Simulation summary

With DFT-PBE, we obtain for LiInTe2 (R3m) (-1% biaxial strain in the (0001) plane) an average volume per atom of 33.7 A^3/atom.
Calculations on monoclinic lithium metazirconate (C2/c, monoclinic) (under biaxial strain of +1% in the (001) plane) with mBJ (remark: doubtful) yield a hole effective mass mh* harmonically averaged over directions of 1.780 m₀.
With DFT-PBEsol, we obtain for Ti3SrBa2O9 (Cmmm, orthorhombic) (at p = 5 GPa) an average volume per atom of 12.0 A^3/atom.
With rev-vdW-DF2, we obtain for MoPF (P-6m2, hexagonal) an average volume per atom of 14.9 A^3/atom.
Calculations on Pb4S3Se (C2/m, monoclinic) with SevenNet-l3i5 (machine-learned potential) yield a K0 of 51 GPa.
Calculations on BAl2AsSb2 (Cm, monoclinic) with DFT-PBEsol (remark: doubtful: the gap is so narrow that the bands may be inverted) yield a conduction-band effective mass of 0.25 m₀.
Calculations on AlFeBi2O6 (R-3, rhombohedral) (under biaxial strain of +1% in the (0001) plane) with DFT-PBE yield an average volume per atom of 12.1 A^3/atom.
With DFT-PBE, we obtain for VTa2N3 (P-6m2, hexagonal) a near-Fermi-level density of states (DOS, window half-width ≈ 0.4 eV) of 0.404 states/eV per atom.
Calculations on ReWS2Te2 (P-6m2, hexagonal) with r2SCAN+D3(BJ) yield an average volume per atom of 21.6 A^3/atom.
Calculations on orthorhombic MgSiN2 (Pna21) with SevenNet-0 (machine-learned potential) yield an average volume per atom of 10.8 A^3/atom.
With DFT (r2SCAN), we obtain for a two-dimensional structure of InSbTe3 an electron work function of 5.15 eV.
Calculations on Hg3Cd3SSe5 (P3m1, trigonal) with PET-OMAD-S (machine-learned potential) yield a C44 of 11.99 GPa, a Poisson's ratio (Hill) of 0.378, a longitudinal sound speed in the polycrystalline material of 3.216 km s⁻¹, an isotropic aggregate VS of 1.426 km s⁻¹ and an elastic Debye temperature θD of 158.0 K.
With DFT (LDA), we obtain for AlInSc2O6 (R3, rhombohedral) an average volume per atom of 10.8 A^3/atom.
Calculations on silver bismuth disulfide (R-3m, rhombohedral) (+3.6% [11-20] uniaxial strain, lateral dimensions fixed) with DFT-PBEsol (remark: without LO-TO splitting) yield a maximum zone-center phonon frequency (no LO-TO splitting) of 239 1/cm.
Calculations on SnZrBa2O6 (P4/mmm, tetragonal) (under biaxial strain of +2.4% in the (110) plane, other dimensions fixed) with DFT-PBEsol yield a static dielectric constant ε0 of 44.3.
Calculations on GaAl2As2Bi (P3m1, trigonal) with DFT-PBEsol yield an E_form of -0.15 eV atom⁻¹.